DFT results

With r2SCAN+rVV10, we obtain for monoclinic AgNb2Te4 in Pm, no. 6 a L* value of 67, a CIELAB a* of -1, a CIE b* of -5 and a C* (CIELAB color) of 5.

With r2SCAN, we obtain for rhombohedral CeAg2TeO6 in R-3, no. 148 an effective hole mass parallel to the ab plane of 3.1 mₑ and a hole effective mass along [001] of 4.7 mₑ.

Calculations on K2AgGaF6 in Fm-3m with r2SCAN yield a convex hull distance ΔE_hull of 12 meV atom⁻¹, a crystal binding energy relative to isolated atoms of 3.94 eV per atom and a calculated density of 3.99 g/cm³.

With r2SCAN+U, we obtain for K2CrF5 in C2/c an E_form of -3.11 eV per atom.

Calculations on orthorhombic Y2Rh5Ga4 in Fmmm, no. 69 with r2SCAN yield a nearest-neighbour Rh–Ga distance of 2.41 angstrom and a nearest-neighbour Y–Ga distance of 3.20 angstrom.

Calculations on Np(SeO3)2 in P21/c with r2SCAN+U yield a calculated minimum direct band gap of 2.15 eV and a calculated Eg^SOC of 2.02 eV.

Calculations on orthorhombic HfSnO4 in Cmmm, no. 65 with r2SCAN yield a bulk modulus divided by modulus of rigidity of 2.09, a compressional wave velocity of 6.62 km/s, a shear sound velocity of 3.58 km/s, a Debye-averaged speed of sound of 3.99 km/s, a θD of 514 K and a minimal lattice thermal conductivity (k_min) of 1.4 W m⁻¹ K⁻¹.

Calculations on orthorhombic MgZr2In5 in Pbam, no. 55 with r2SCAN yield a Zr 4d orbital occupancy per atom of 3.4, an occupied Zr 4d band centre relative to EF of -2.22 eV, an In 5s orbital occupancy per atom of 1.1, an occupied In 5s band centre relative to EF of -6.31 eV, an In 5p orbital occupancy per atom of 2.2 and an occupied In 5p band centre relative to EF of -3.69 eV.

With r2SCAN, we obtain for CaRh4Ga8 in I4/mmm a stiffness coefficient c11 of 234 GPa, a stiffness coefficient c12 of 89.9 GPa, a stiffness coefficient c13 of 77.3 GPa, a stiffness coefficient c33 of 254 GPa, a stiffness coefficient c44 of 62.6 GPa and a stiffness coefficient c66 of 49.9 GPa.

With r2SCAN+U, we obtain for orthorhombic NiTe2O5 in Pnma, no. 62 an O 2p orbital occupancy per atom of 5.1 and an O 2p-band center vs. VBM (occupied states) of -3.16 eV.

Calculations on monoclinic RbCaTiBr6 in C2/c, no. 15 with r2SCAN+U+rVV10 yield an electron effective mass m* of 19.00 mₑ.

Calculations on orthorhombic HfGeS3 in Pnma, no. 62 with r2SCAN+rVV10 yield an E_form of -1.20 eV per atom.

Calculations on rhombohedral SrLa3Rh8 in R3m, no. 160 with r2SCAN yield an electronic DOS at the Fermi energy of 0.60 per eV per atom.

With r2SCAN+rVV10, we obtain for triclinic C3H5NS2 in P-1, no. 2 an average Bader volume per C atom of 8.5 Å3, an average Bader volume per H atom of 5.5 Å3, an average Bader volume per N atom of 13.2 Å3 and an average Bader volume per S atom of 26.5 Å3.

Calculations on cubic MoFe2 in Fd-3m, no. 227 with r2SCAN yield a distance between nearest iron atoms of 2.40 angstrom and a nearest-neighbour Mo–Fe distance of 2.81 angstrom.

With r2SCAN, we obtain for tetragonal YPd6In in P4/mmm, no. 123 a reflectance at 450 nm of 57 %, a reflectance at 550 nm of 58 %, a reflectance at 633 nm of 54 % and a reflectance at 650 nm of 53 %.